| Compound | Space group | System | Method | Remark | Result |
|---|---|---|---|---|---|
| intermetallic ZrVW | P4/nmm | - | vdW-DF2 | - | DOS within ~0.2 eV of E_F 1.360 states/eV per atom |
| TaW5Rh2 | P-4m2 | - | DFT-PBEsol | - | cell volume per atom 15.5 Å³ per atom |
| CsSn2F5 | I4/mmm | - | r2SCAN+rVV10+SOC | - | hole eff. mass (directional harmonic avg.) 1.036 m_0 |
| Ba₂TlSbO₆ | I4/m | - | DFT-r2SCAN | doubtful: the cell is unstable against strain in DFT | bulk modulus K 130 GPa |
| intermetallic Rh₂Sn₃Pb | Fmm2 | - | rev-vdW-DF2 | doubtful: it includes the strain energy of another functional's geometry | ΔH_f -0.15 eV per atom |
| CdZn3O4 | Pmm2 | - | DFT-r2SCAN | - | crystallographic density D_x 6.057 g/cm3; mean distance to the closest neighbouring atom 1.997 angstrom; a 3.289 angstrom; b-axis length 6.662 angstrom; lattice constant c 4.661 angstrom; average distance from the O site to its 4 nearest neighbors 2.029 angstrom |
| CaRu₂GeAs | I4mm | biaxially strained by +0.5% in the (100) plane | DFT-HSE06 | without LO-TO splitting | highest Γ-point phonon frequency 292 1/cm |
| yttrium lutetium boride YLuB₂ | P1̄ | - | r2SCAN+D3(BJ) | - | DOS within ~0.4 eV of E_F 0.569 states/eV per atom; energy relative to the composition-weighted average of YB and LuB in their Cmcm forms 6.396 meV atom⁻¹ |